Calculated properties

## a-SiAlOxNy (Si:Al = 82:18, O:N = 27:73)
r2SCAN+rVV10 results
remark: a learned potential made the glass; this method failed its lab check; its conductivities tend to be low
kAF (T = 600 K): 1.65 W m⁻¹ K⁻¹

## a-Al0.68Y0.32O1.5
r2SCAN+rVV10 results
remark: a learned potential made the glass; this method failed its lab check; its conductivities tend to be low
kAF (T = 600 K): 1.28 W m⁻¹ K⁻¹

## amorphous Zn42Ge25In17Al16 oxide
r2SCAN+rVV10 results
remark: a learned potential made the glass; this method failed its lab check; its conductivities tend to be low
kAF (T = 100 K): 0.417 W m⁻¹ K⁻¹
kAF (T = 150 K): 0.543 W m⁻¹ K⁻¹
kAF (T = 200 K): 0.627 W m⁻¹ K⁻¹
kAF (T = 250 K): 0.684 W m⁻¹ K⁻¹
kAF (T = 400 K): 0.775 W m⁻¹ K⁻¹
kAF (T = 500 K): 0.803 W m⁻¹ K⁻¹

## amorphous In79Sn13Ga8 oxide
r2SCAN+rVV10 results
remark: a learned potential made the glass; this method failed its lab check; its conductivities tend to be low
kAF (T = 600 K): 0.903 W m⁻¹ K⁻¹

## a-Zr0.52Hf0.25La0.23O1.885
r2SCAN+rVV10 results
remark: a learned potential made the glass; this method failed its lab check; its conductivities tend to be low
kAF (T = 100 K): 0.428 W m⁻¹ K⁻¹
kAF (T = 150 K): 0.597 W m⁻¹ K⁻¹
kAF (T = 200 K): 0.717 W m⁻¹ K⁻¹
kAF (T = 250 K): 0.800 W m⁻¹ K⁻¹
kAF (T = 400 K): 0.928 W m⁻¹ K⁻¹
kAF (T = 500 K): 0.966 W m⁻¹ K⁻¹

## a-La0.58Ba0.42O1.29
r2SCAN+rVV10 results
remark: a learned potential made the glass; this method failed its lab check; its conductivities tend to be low
kAF (T = 600 K): 0.649 W m⁻¹ K⁻¹

## a-Ti0.51Al0.31Zr0.18O1.845
r2SCAN+rVV10 results
remark: a learned potential made the glass; this method failed its lab check; its conductivities tend to be low
kAF (T = 600 K): 1.46 W m⁻¹ K⁻¹

## amorphous 65.4ZnO–23.5Ga₂O₃–11.1HfO₂ (mol%)
r2SCAN+rVV10 results
remark: a learned potential made the glass; this method failed its lab check; its conductivities tend to be low
kAF (T = 600 K): 0.885 W m⁻¹ K⁻¹